Formula & Space group & Method & Remark & Result \\
\hline
Sn$_4$MgSe$_2$Te$_3$ & R3m & MACE-MPA-0 (machine-learned potential) & - & single-crystal elastic constant C44 18.57 GPa; ν (Hill average) 0.292; polycrystalline longitudinal elastic wave velocity v$_l$ 2.940 km/s; shear sound speed (polycrystalline) 1.593 km/s; Debye temperature from elastic constants 170.9 K \\
Ba$_4$N$_2$HCl & R-3m & MACE-MPA-0 (machine-learned potential) & - & single-crystal elastic constant C44 17.32 GPa; ν (Hill average) 0.300; polycrystalline longitudinal elastic wave velocity v$_l$ 3.546 km/s; shear sound speed (polycrystalline) 1.894 km/s; Debye temperature from elastic constants 211.1 K \\
Y$_2$LuGaN & P4/mmm & PET-MAD-S 1.6 (machine-learned potential) & - & single-crystal elastic constant C44 66.24 GPa; ν (Hill average) 0.202; polycrystalline longitudinal elastic wave velocity v$_l$ 4.876 km/s; shear sound speed (polycrystalline) 2.981 km/s; Debye temperature from elastic constants 356.2 K \\
Sc$_2$SiGeTe$_6$ & R3 & MACE-MPA-0+D3(BJ) (machine-learned potential) & - & single-crystal elastic constant C44 14.76 GPa; ν (Hill average) 0.237 \\
V$_2$Al & I4/mmm & PET-MAD-S 1.6 (machine-learned potential) & - & single-crystal elastic constant C44 84.25 GPa; ν (Hill average) 0.294; polycrystalline longitudinal elastic wave velocity v$_l$ 6.836 km/s; shear sound speed (polycrystalline) 3.691 km/s; Debye temperature from elastic constants 508.1 K \\
CuCoP & P4/nmm & PET-OMat-S (machine-learned potential) & doubtful: the cell is unstable against strain in DFT & single-crystal elastic constant C44 8.09 GPa; ν (Hill average) 0.411 \\
InGa$_4$Al$_3$As$_8$ & R3m & PET-OMat-S (machine-learned potential) & - & single-crystal elastic constant C44 32.00 GPa; ν (Hill average) 0.248; Vickers hardness (empirical model) 5.491 GPa; polycrystalline longitudinal elastic wave velocity v$_l$ 4.875 km/s; shear sound speed (polycrystalline) 2.822 km/s; Debye temperature from elastic constants 321.4 K \\
Ti$_4$CoP & I422 & PET-OMat-S (machine-learned potential) & - & single-crystal elastic constant C44 58.53 GPa; ν (Hill average) 0.347; polycrystalline longitudinal elastic wave velocity v$_l$ 6.099 km/s; shear sound speed (polycrystalline) 2.949 km/s; Debye temperature from elastic constants 403.2 K \\
BaHfN2 & I-42d & SevenNet-0+D3(BJ) (machine-learned potential) & - & single-crystal elastic constant C44 36.96 GPa; ν (Hill average) 0.366; polycrystalline longitudinal elastic wave velocity v$_l$ 3.789 km/s; shear sound speed (polycrystalline) 1.742 km/s; Debye temperature from elastic constants 217.8 K \\
Zr$_2$MoPt & Fm-3m & HSE06 hybrid DFT & - & single-crystal elastic constant C44 72.23 GPa; ν (Hill average) 0.297; polycrystalline longitudinal elastic wave velocity v$_l$ 5.204 km/s; shear sound speed (polycrystalline) 2.797 km/s; Debye temperature from elastic constants 353.9 K \\
Cd4STe3 & I-42m & Stillinger-Weber (force field) & - & single-crystal elastic constant C44 27.39 GPa; Γ-point frequency of the computational cell's topmost phonon branch 334.8 cm^-1; ν (Hill average) 0.284; polycrystalline longitudinal elastic wave velocity v$_l$ 3.695 km/s; shear sound speed (polycrystalline) 2.029 km/s; Debye temperature from elastic constants 213.2 K \\
CaCdMgSi$_2$ & I-4m2 & PET-MAD-S 1.6 (machine-learned potential) & - & single-crystal elastic constant C44 31.63 GPa; ν (Hill average) 0.257 \\
AlB$_2$N$_2$P & I-4m2 & PET-OMAD-S+D3(BJ) (machine-learned potential) & - & single-crystal elastic constant C44 192.1 GPa; ν (Hill average) 0.193; Vickers hardness (empirical model) 24.45 GPa; polycrystalline longitudinal elastic wave velocity v$_l$ 11.46 km/s; shear sound speed (polycrystalline) 7.066 km/s; Debye temperature from elastic constants 1108 K \\
SrHfV$_2$O$_8$ & P-3m1 & PET-MAD-S 1.6 (machine-learned potential) & - & single-crystal elastic constant C44 23.29 GPa; ν (Hill average) 0.337; polycrystalline longitudinal elastic wave velocity v$_l$ 5.005 km/s; shear sound speed (polycrystalline) 2.483 km/s; Debye temperature from elastic constants 332.2 K \\
Li$_5$PSe & P4/mmm & MACE-MPA-0 (machine-learned potential) & - & single-crystal elastic constant C44 45.81 GPa; ν (Hill average) 0.203; polycrystalline longitudinal elastic wave velocity v$_l$ 6.116 km/s; shear sound speed (polycrystalline) 3.732 km/s; Debye temperature from elastic constants 492.8 K \\
CaAg$_2$Te$_2$ & P-3m1 & PET-OMAD-S (machine-learned potential) & - & single-crystal elastic constant C44 7.54 GPa; ν (Hill average) 0.379; polycrystalline longitudinal elastic wave velocity v$_l$ 3.161 km/s; shear sound speed (polycrystalline) 1.394 km/s; Debye temperature from elastic constants 157.3 K \\